First-principles data

Q: What does GGA-PBEsol give for In2GaAlO6 (Cm, monoclinic)?
A: The calculated lowest direct band-gap energy E_dir is 1.508 eV.

Task: estimate the GGA-PBEsol result for InB2PAs2 (P3m1, trigonal) (lattice fixed to that of GaB2PAs2).
Answer: density of electronic states g(E) within roughly 0.2 eV on either side of the Fermi level 0.133 states/eV per atom

Q: What does r²SCAN give for D022-TiGa3 (I4/mmm, tetragonal)?
A: The density of electronic states g(E) within roughly 0.2 eV on either side of the Fermi level is 0.330 states/eV per atom and the average vF is 6.048 10⁵ m/s.

Task: estimate the GGA-PBEsol result for BaAg2TiSe4 (I222, orthorhombic) ((001) plane strained biaxially by +2%).
Answer: E(ε) − E(0) 3.994 meV atom⁻¹ and average in-plane stress (σxx + σyy)/2 (tensile > 0) 1.276 GPa

Task: estimate the HSE result for BaPbV2Se6 (P-6m2, hexagonal).
Answer: calculated band gap 0.0 eV

Q: What does DFT-LDA give for Al8P7N (R3m)?
A: The volume per atom is 19 Å³ per atom.

Task: estimate the GW (G₀W₀@PBE) result for 2H-WSe2 (under an applied pressure of 3 GPa).
Answer: calculated band gap 1.0 eV
In the lab, WSe2 (P63/mmc) shows a band gap of 1.2 eV (n-type).

Q: What does rigid-ion Morse (force field) give for BaSrZr2O6 (Amm2) (started as Cm)?
A: The total-energy difference E − E_Amm2 is 0.00 meV atom⁻¹.